{"compound": "VNbCSi", "space_group": "R3m", "system": "-1% biaxial strain in the (0001) plane", "method": "r²SCAN", "density of states within about 0.2 eV of the Fermi level [states/eV per atom]": 0.906, "mean Fermi velocity [10⁵ m/s]": 3.459}
{"compound": "GeO₂S₂Si", "space_group": "Cmmm, no. 65", "method": "PBE+D3", "density of states within about 0.2 eV of the Fermi level [states/eV per atom]": 0.118}
{"compound": "CaAu2Si2", "space_group": "I4/mmm", "method": "BLYP", "density of states within about 0.2 eV of the Fermi level [states/eV per atom]": 0.284}
{"compound": "Al₂Ge₂Te₅", "space_group": "P3̄m1, no. 164", "system": "under 4 GPa", "method": "LDA (VWN)", "remark": "doubtful", "density of states within about 0.2 eV of the Fermi level [states/eV per atom]": 0.153}
{"compound": "CsCl-type HfRu", "method": "GGA-PBE", "density of states within about 0.2 eV of the Fermi level [states/eV per atom]": 0.230, "mean Fermi velocity [10⁵ m/s]": 6.893, "shear modulus (Hill average) [GPa]": 97.94, "Young's modulus (Hill average) [GPa]": 252.1, "elastic constant C11 [GPa]": 374.5, "elastic constant C12 [GPa]": 108.4}
{"compound": "Bi₂ClO₄Pr", "space_group": "P4/mmm, no. 123", "method": "GGA-PBEsol", "density of states within about 0.2 eV of the Fermi level [states/eV per atom]": 1.060, "spin polarisation near the Fermi level [%]": 96.77, "largest spin moment on one atom [μB]": 1.743}
{"compound": "WMo3N4", "space_group": "P-3m1", "system": "+4.5% biaxial strain in the (0001) plane, other dimensions held", "method": "optB88-vdW", "density of states within about 0.2 eV of the Fermi level [states/eV per atom]": 0.449}
{"compound": "MoN₂W", "space_group": "P3̄m1, no. 164", "system": "+2% equibiaxial strain in (0001)", "method": "GGA-PBE", "density of states within about 0.2 eV of the Fermi level [states/eV per atom]": 0.454, "mean Fermi velocity [10⁵ m/s]": 6.973, "mean in-plane stress, positive in tension [GPa]": 12.19}
{"compound": "SSeZn₂", "space_group": "R3̄m, no. 166", "method": "GGA-PBE", "density of states within about 0.2 eV of the Fermi level [states/eV per atom]": 0.217, "mean Fermi velocity [10⁵ m/s]": 3.865}
{"compound": "MoN₃Ta₂", "space_group": "P6̄, no. 174", "method": "TPSS", "density of states within about 0.2 eV of the Fermi level [states/eV per atom]": 0.410}
{"compound": "CdCoO₂", "space_group": "R3̄m, no. 166", "method": "GGA-PBE", "remark": "doubtful: the average over energy may be far from the value at the Fermi level itself, and can even change the other way", "density of states within about 0.2 eV of the Fermi level [states/eV per atom]": 0.962}
{"compound": "Bi₂CaPb", "space_group": "P4/mmm, no. 123", "method": "LDA", "density of states within about 0.2 eV of the Fermi level [states/eV per atom]": 0.585, "mean Fermi velocity [10⁵ m/s]": 6.840}